Computed values

r2SCAN+U gives Ca2CoWO6 (calcium cobalt tungsten oxide) (R3) an electron effective mass of 2.60 m_0. r2SCAN meta-GGA gives Bi24V2O41 (bismuth vanadium oxide) (P222) an electron effective mass of 0.79 m_0. r2SCAN meta-GGA predicts that solongoite (Ca2B3O8H4Cl) has an electron effective mass of 0.58 m_0. r2SCAN meta-GGA gives GaTlSiF6 (P3m1) an electron effective mass of 1.90 m_0. r2SCAN+rVV10 gives CsK3H4 (cesium potassium hydride) (I4/mmm) an electron effective mass of 0.54 m_0. r2SCAN+rVV10 gives C14H12ClNO2 (P-1) an electron effective mass of 7.90 m_0. r2SCAN meta-GGA predicts that LaVO4 (P21/c) has an electron effective mass of 6.20 m_0. r2SCAN+rVV10 predicts that Cs2BiGaBr6 (cesium bismuth gallium bromide) (I4/m) has an electron effective mass of 0.22 m_0. r2SCAN meta-GGA predicts that NaAsO3NH3 (P63) has an electron effective mass of 0.50 m_0. r2SCAN+rVV10 gives Rb2Y2PaTe6 (rubidium yttrium protactinium telluride) (C2/m) an electron effective mass of 2.70 m_0. r2SCAN meta-GGA predicts that VGd4O4Se4 (C2/m) has an electron effective mass of 14.00 m_0. r2SCAN meta-GGA predicts that Ac2H2TeS (P-3m1) has an electron effective mass of 0.37 m_0. r2SCAN meta-GGA predicts that Cd2TmSbO6 (R3) has an electron effective mass of 0.29 m_0. r2SCAN+rVV10 predicts that KHI (R3m) has an electron effective mass of 0.59 m_0. r2SCAN+rVV10 predicts that Ra2TeS (R-3m) has an electron effective mass of 0.43 m_0. r2SCAN+U+rVV10 predicts that Cs2KTiBr6 (cesium potassium titanium bromide) (Immm) has an electron effective mass of 3.70 m_0. r2SCAN meta-GGA gives CsK2IrO4 (cesium potassium iridium oxide) (I4/mmm) an electron effective mass of 1.80 m_0. r2SCAN+rVV10 predicts that UOICl (R3m) has an electron effective mass of 4.70 m_0. r2SCAN+rVV10 predicts that Sc2CBr2 (R-3m) has an electron effective mass of 0.66 m_0. r2SCAN+rVV10 predicts that C4H8Li2N8O10 (P-1) has an electron effective mass of 7.20 m_0. r2SCAN meta-GGA predicts that GdNaAs2O7 (C2) has an electron effective mass of 0.51 m_0. r2SCAN+rVV10 predicts that C13H10ClI2N (C2/c) has an electron effective mass of 1.80 m_0. r2SCAN+rVV10 gives NaRbTeBr6 (P312) an electron effective mass of 1.60 m_0. r2SCAN meta-GGA gives CaRu2O6 (calcium ruthenium oxide) (Pnma) an electron effective mass of 1.20 m_0. r2SCAN meta-GGA gives Sr5W2N7 (P-1) an electron effective mass of 1.70 m_0. r2SCAN+rVV10 gives Ba2AlPaS6 (barium aluminum protactinium sulfide) (Fm-3m) an electron effective mass of 49.00 m_0. r2SCAN meta-GGA predicts that MgInAlO4 (magnesium indium aluminum oxide) (P4122) has an electron effective mass of 0.35 m_0. r2SCAN+rVV10 predicts that GdOI (P4/nmm) has an electron effective mass of 4.30 m_0. r2SCAN meta-GGA gives ZrBaTeO6 (P-31c) an electron effective mass of 0.82 m_0. r2SCAN+rVV10 predicts that Tl2RaO2 (thallium radium oxide) (R-3m) has an electron effective mass of 0.23 m_0. r2SCAN+rVV10 predicts that InIrF6 (indium iridium fluoride) (C2/m) has an electron effective mass of 0.90 m_0. r2SCAN meta-GGA gives RhSnTe (P21/c) an electron effective mass of 0.37 m_0.